DFT results

[GGA-PBE] trigonal ordered Ge0.75Si0.25 [P-3m1], In at the Si position (InSi), 1 of 8 replaced: cell length a = 4.033 angstrom, lattice parameter c = 13.27 angstrom, average bond length at the dopant site (4 nearest neighbors) = 2.585 angstrom, change in cell volume per atom = 1.874 %
[GGA-PBEsol] orthorhombic Al12 Mo1 Nb1 Ti2 [Pmmm], Ga at the Al position (GaAl) (site 5 of 6), 1 of 24 replaced: cell length a = 3.801 angstrom, lattice parameter b = 7.595 angstrom, lattice parameter c = 8.523 angstrom, average bond length at the dopant site (12 nearest neighbors) = 2.798 angstrom, change in cell volume per atom = -0.026 %
[GGA-PBE] tetragonal P6 Pb1 Sn2 Zn3 [P-4m2]: cell length a = 4.073 angstrom, lattice parameter c = 17.12 angstrom, volumetric mass density = 4.833 g cm⁻³, average nearest-neighbor distance = 2.444 angstrom, mean interatomic distance between phosphorus and its 4 nearest neighbouring atoms = 2.490 angstrom
[DFT-LDA] NaNCO [R3m], Hg substituting for Na, 1 in 8: cell length a = 3.522 angstrom, lattice parameter c = 15.07 angstrom, average bond length at the dopant site (6 nearest neighbors) = 2.618 angstrom, change in cell volume per atom = 3.754 %
[GGA-PBEsol] monoclinic O2 Si1 [P21], Sb at the Si position (SbSi) (site 2 of 2), 1 of 12 replaced: cell length a = 5.027 angstrom, lattice parameter b = 8.501 angstrom, lattice parameter c = 5.059 angstrom, average bond length at the dopant site (4 nearest neighbors) = 1.976 angstrom, change in cell volume per atom = 2.212 %
[GGA-PBE] monoclinic Cd1 Te1 [C2], Bi at the Cd position (BiCd) (site 2 of 2), -1.5% (10-10) epitaxial strain, dopant fraction 1/12 (remark: doubtful): cell length a = 8.164 angstrom, change in cell volume per atom = -0.268 %
[GGA-PBE] orthorhombic Hf2 Nb1 O8 Zr1 [C222]: cell length a = 5.679 angstrom, lattice parameter b = 10.47 angstrom, lattice parameter c = 5.677 angstrom, volumetric mass density = 6.583 g cm⁻³, average nearest-neighbor distance = 2.054 angstrom, mean interatomic distance between hafnium and its 6 nearest neighbouring atoms = 2.089 angstrom
[GGA-PBEsol] rhombohedral ordered Sn0.5Ge0.25Si0.25 [R-3m], Ga at the Ge position (GaGe), with 12.5% gallium: cell length a = 4.249 angstrom, lattice parameter c = 42.43 angstrom, average bond length at the dopant site (4 nearest neighbors) = 2.573 angstrom, change in cell volume per atom = -0.369 %
[GGA-PBEsol] monoclinic ordered W0.5Mo0.5Si2 [P21/m]: cell length a = 4.521 angstrom, lattice parameter b = 4.528 angstrom, lattice parameter c = 7.836 angstrom, volumetric mass density = 8.119 g cm⁻³, average nearest-neighbor distance = 2.591 angstrom, β (conventional cell) = 90.08 degrees
[GGA-PBE] orthorhombic ordered Hg0.5Zn0.5Se0.5Te0.5 [Pmm2], Bi at the Te position (BiTe), 1 of 8 replaced: cell length a = 4.272 angstrom, lattice parameter b = 4.410 angstrom, lattice parameter c = 6.352 angstrom, average bond length at the dopant site (4 nearest neighbors) = 2.780 angstrom, change in cell volume per atom = 0.341 %
[GGA-PBEsol] rhombohedral ordered Sc0.8In0.2N [R-3m]: cell length a = 3.198 angstrom, lattice parameter c = 38.85 angstrom
[PBE+D3(BJ)] hexagonal Mo1 Se4 Ta1 [P-6m2], at a (0001) biaxial strain of -0.75%: cell length a = 3.328 angstrom, lattice parameter c = 12.69 angstrom
[GGA-PBE] monoclinic Al1 N4 Sc2 Y1 [P2/m]: cell length a = 5.562 angstrom, lattice parameter b = 3.207 angstrom, lattice parameter c = 5.602 angstrom
[GGA-PBE] monoclinic Pt3 Se4 Te2 [C2/m]: cell length a = 6.743 angstrom, lattice parameter b = 11.67 angstrom, lattice parameter c = 5.375 angstrom, volumetric mass density = 9.079 g cm⁻³, average nearest-neighbor distance = 2.584 angstrom, β (conventional cell) = 91.34 degrees
[GGA-PBE] trigonal Hf1 N3 Ti2 [P-3m1], O at the N position (ON) (site 1 of 4), with 16.7% oxygen: cell length a = 3.076 angstrom, lattice parameter c = 15.20 angstrom, average bond length at the dopant site (6 nearest neighbors) = 2.281 angstrom, change in cell volume per atom = 0.596 %
[GGA-PBE] tetragonal N1 Ru1 Ta1 [P4/nmm]: cell length a = 3.024 angstrom, lattice parameter c = 7.980 angstrom, volumetric mass density = 13.48 g cm⁻³, average nearest-neighbor distance = 2.141 angstrom, shortest interatomic distance = 2.127 angstrom